Cs2MnFeS4 (Imm2), biaxially strained by -1% in the (001) plane by optB88-vdW (remark: not the ground state; doubtful) -> average DOS within approximately ±0.2 eV of the Fermi level 0.300 states/eV per atom, spin polarisation of the electronic states near the Fermi level 3.38 %
LaMnCu2 (P4/mmm) by GGA-PBEsol (remark: not the ground state) -> average DOS within approximately ±0.2 eV of the Fermi level 0.706 states/eV per atom, average band velocity magnitude at E_F 4.171 10⁵ m/s, spin polarisation of the electronic states near the Fermi level -21.26 %, maximum site-projected spin moment 3.590 Bohr magnetons
VTaSi2 (Pmm2) by AM05 -> average DOS within approximately ±0.2 eV of the Fermi level 0.503 states/eV per atom, average band velocity magnitude at E_F 4.357 10⁵ m/s
ZrMoN2 (P-3m1), using the TiMoN2 cell parameters by PW91 -> average DOS within approximately ±0.2 eV of the Fermi level 0.300 states/eV per atom, average band velocity magnitude at E_F 3.875 10⁵ m/s
ordered NiGe0.5Si0.5 (Pmn21), (010) in-plane biaxial strain of +2%, no out-of-plane cell relaxation by GGA-PBEsol -> average DOS within approximately ±0.2 eV of the Fermi level 0.286 states/eV per atom, strain energy E_s 10.75 meV atom⁻¹, mean in-plane normal stress in the tension-positive convention 6.572 GPa
Cu3Ag3Sn2 (P4mm), under 10 GPa by DFT-LDA -> average DOS within approximately ±0.2 eV of the Fermi level 0.285 states/eV per atom
CoCu3In4 (P3m1) by GGA-PBE -> average DOS within approximately ±0.2 eV of the Fermi level 0.700 states/eV per atom, spin polarisation of the electronic states near the Fermi level -43.90 %, maximum site-projected spin moment 1.325 Bohr magnetons
Fe2Ni2N (P4/mmm), +1.2% biaxial strain in the (001) plane by GGA-PBEsol -> average DOS within approximately ±0.2 eV of the Fermi level 0.917 states/eV per atom, spin polarisation of the electronic states near the Fermi level -64.52 %, maximum site-projected spin moment 3.077 Bohr magnetons
Ti6GaSb (P-6m2), under 10 GPa by GGA-PBEsol -> average DOS within approximately ±0.2 eV of the Fermi level 0.961 states/eV per atom
Si2CGe (Pmn21), biaxially strained by +1.5% in the (001) plane by GFN1-xTB (tight binding) (remark: doubtful: it relaxed to a cell whose proportions differ from the given one's by over 8%) -> average DOS within approximately ±0.2 eV of the Fermi level 0.055 states/eV per atom, strain energy E_s 6.086 meV atom⁻¹, mean in-plane normal stress in the tension-positive convention 3.972 GPa
Mn2Sb (P4/nmm), spins alternating (100) planes by r²SCAN -> average DOS within approximately ±0.2 eV of the Fermi level 0.664 states/eV per atom
AuScZn2 (Fm-3m) by GGA-PBEsol -> average DOS within approximately ±0.2 eV of the Fermi level 0.326 states/eV per atom, average band velocity magnitude at E_F 6.502 10⁵ m/s